low-density a-InGaZnO4 model with ρ = 5.53 g·cm⁻³, H atom (neighbours Zn at 1.62 Å (which has 3 O), Zn at 1.70 Å (4 O); nearest O at 2.48 and 2.66 Å) at interstitial H (charge -1; as H on metal; nearest metals Zn at 1.6 Å, Zn at 1.7 Å, In at 3.2 Å, In at 3.4 Å and Zn at 3.4 Å) / r²SCAN (remark: such values missed their lab check, which had only other elements; a learned potential made the glass; usually not the lowest form at this charge) / quadrupolar coupling C_Q(²H) 0.061 MHz / EFG asymmetry parameter η 0.47